Calculated properties

When Bi at the Sn position in GeSi5C5Sn [Pm] (1 of 4 replaced) is calculated with r2SCAN meta-GGA, the electronic DOS in a window of about ±0.4 eV centered on the Fermi energy is 0.104 states/eV per atom.
We ran DFT-LDA on FeCo2Ga [Fm-3m] and found that its electronic DOS in a window of about ±0.4 eV centered on the Fermi energy is 0.723 states/eV per atom, its spin polarisation of the electronic states near the Fermi level is -36.28 % and its max. atomic spin moment ms is 2.644 μB.
When Zr at the Ga position in GaV2C MAX phase (1 of 8 replaced) is calculated with HISS, the electronic DOS in a window of about ±0.4 eV centered on the Fermi energy is 0.371 states/eV per atom.
When a neutral Hf-on-Ni antisite in Ni4HfSi2 [P42/mnm] (calculated in a cell of 28 atoms) is calculated with HSE06 hybrid DFT, the electronic DOS in a window of about ±0.4 eV centered on the Fermi energy is 0.468 states/eV per atom.
We ran DFT-LDA on a neutral Mo-site vacancy in MoW2Nb2Ta [Amm2] (calculated in a cell of 24 atoms) and found that its electronic DOS in a window of about ±0.4 eV centered on the Fermi energy is 0.816 states/eV per atom.
We ran GGA-PBEsol on Rh10SiGe5 [Pm] and found that its electronic DOS in a window of about ±0.4 eV centered on the Fermi energy is 0.525 states/eV per atom, its Γ-point frequency of the computational cell's topmost phonon branch is 351.2 1/cm and its mixing enthalpy with respect to Pbam Rh5Si3 and Pbam Rh5Ge3 is 5.892 meV/atom.
We ran GGA-PBEsol on a neutral Ni-site vacancy in Ni4YbP2 [P42/mnm] (calculated in a cell of 28 atoms) and found that its electronic DOS in a window of about ±0.4 eV centered on the Fermi energy is 1.806 states/eV per atom.
We ran GGA-PBEsol on a neutral Sn-site vacancy in SnCrO2 [R-3m] (calculated in a cell of 28 atoms) and found that its electronic DOS in a window of about ±0.4 eV centered on the Fermi energy is 0.361 states/eV per atom, its spin polarisation of the electronic states near the Fermi level is 69.42 %, its total magnetic moment per cell is 19.9 μB and its max. atomic spin moment ms is 2.533 μB.